First-principles data

HfO2 (P42/nmc) by PBE (remark: doubtful: it includes the strain energy of another functional's geometry) -> energy relative to the Pca21 structure 27.79 meV/atom